Calculated properties

Sr4HfO6 (R-3c, #167) by DFT (r2SCAN) -> mean atomic volume 15.7 Å³ per atom
Lu2CTe (P6_3/mmc, #194) by r2SCAN+rVV10 -> mean atomic volume 20.3 Å³ per atom
cadmium ferrite (CdFe2O4) by hybrid DFT (HSE06) -> mean atomic volume 11.8 Å³ per atom
Mg8NiSc15O32 (C2/m, #12) by PBE0 -> mean atomic volume 11.8 Å³ per atom